Computed values

r2SCAN + T-matrix predicts that substitutional N on the O site in indium gallium zinc oxide (ZnInGaO4) [R3m, #160] (ordered model, (3 Ga + 1 Zn)-coordinated O site, charge -1) (remark: not checked against measurements; the defect's scattering is probably a little low; a charged defect's resonance can depend on the cell's size; the real, disordered material conducts heat much less well) has a ν_res, lowest resonant scattering frequency of phonons, sharp or broad, from phase shifts of 2.4 THz.

r2SCAN + T-matrix predicts that substitutional Cr on the Al site in aluminum nitride (AlN) (charge +1, 2 unpaired electrons) (remark: not checked against measurements; the defect's scattering is probably a little low; a charged defect's resonance can depend on the cell's size; leaves out scattering by the defect's spin or reorientation) has a ν_res, lowest resonant scattering frequency of phonons, sharp or broad, from phase shifts of 6.1 THz.

PBEsol (partly with r2SCAN force constants) + T-matrix predicts that Si on Al's site in alpha-Al2O3 [R-3c] (charge -1) (remark: not checked against measurements; the defect's scattering is probably a little low; a charged defect's resonance can depend on the cell's size; rough, as a distortion around the defect is nearly unstable) has a ν_res, lowest resonant scattering frequency of phonons, sharp or broad, from phase shifts of 2.3 THz.

PBEsol (partly with r2SCAN force constants) + T-matrix gives substitutional K on the In site in bixbyite indium sesquioxide (S6-symmetric In site, charge -2) (remark: not checked against measurements; the defect's scattering is probably a little low; a charged defect's resonance can depend on the cell's size; rough, as an atom is too loosely held to be harmonic) a ν_res, lowest resonant scattering frequency of phonons, sharp or broad, from phase shifts of 2.1 THz.

HSE06 (partly with r2SCAN force constants) + T-matrix predicts that a N interstitial in cubic boron arsenide [F-43m, #216] (charge +1) (remark: not checked against measurements; from a small supercell, whose images affect the defect strongly; rough, as an atom is too loosely held to be harmonic) has a ν_res, lowest resonant scattering frequency of phonons, sharp or broad, from phase shifts of 3.1 THz.

HSE06 (partly with r2SCAN force constants) + T-matrix predicts that substitutional Ge on the Be site in wurtzite beryllia [P63mc, #186] (neutral) (remark: not checked against measurements) has a ν_res, lowest resonant scattering frequency of phonons, sharp or broad, from phase shifts of 2.8 THz.

HSE06 (partly with r2SCAN force constants) + T-matrix predicts that substitutional Cl on the C site in 4H-silicon carbide (4H polytype, hexagonal (h) C site, neutral, 1 unpaired electron) (remark: not checked against measurements; leaves out scattering by the defect's spin or reorientation; from a small supercell, whose images affect the defect strongly) has a ν_res, lowest resonant scattering frequency of phonons, sharp or broad, from phase shifts of 6.6 THz.

HSE06 (partly with r2SCAN force constants) + T-matrix gives a B interstitial in germanium (Ge) (charge -1) (remark: not checked against measurements; rough, as its electronic state depends on the k-points) a ν_res, lowest resonant scattering frequency of phonons, sharp or broad, from phase shifts of 1.7 THz.

PBEsol (partly with r2SCAN force constants) + T-matrix gives substitutional Pt on the Si site in β-silicon nitride [P63/m, #176] (charge -4, Pt relaxed off the site) (remark: not checked against measurements; the defect's scattering is probably a little low; a charged defect's resonance can depend on the cell's size; this method makes the pure crystal's conductivity far too high) a ν_res, lowest resonant scattering frequency of phonons, sharp or broad, from phase shifts of 2.3 THz.

r2SCAN + T-matrix predicts that an O interstitial in gallium(III) phosphide (GaP) (neutral) (remark: not checked against measurements; rough, as an atom is too loosely held to be harmonic) has a ν_res, lowest resonant scattering frequency of phonons, sharp or broad, from phase shifts of 1.1 THz.

HSE06 (partly with r2SCAN force constants) + T-matrix gives Na on Sn's site in rutile SnO2 [P42/mnm] (charge -3) (remark: not checked against measurements; the defect's scattering is probably a little low; a charged defect's resonance can depend on the cell's size; the change in the bonds probably reaches beyond the atoms calculated) a ν_res, lowest resonant scattering frequency of phonons, sharp or broad, from phase shifts of 3.1 THz.

HSE06 (partly with r2SCAN force constants) + T-matrix gives nitrogen vacancies in indium(III) nitride (InN) (charge +3) (remark: not checked against measurements; the defect's scattering is probably a little low; a charged defect's resonance can depend on the cell's size; a lower structure may have been missed; this charge state may not be the stable one) a ν_res, lowest resonant scattering frequency of phonons, sharp or broad, from phase shifts of 1.9 THz.

HSE06 (partly with r2SCAN force constants) + T-matrix predicts that substitutional As on the B site in zinc-blende boron phosphide (charge +1, 1 unpaired electron) (remark: not checked against measurements; leaves out scattering by the defect's spin or reorientation; from a small supercell, whose images affect the defect strongly) has a ν_res, lowest resonant scattering frequency of phonons, sharp or broad, from phase shifts of 4.1 THz.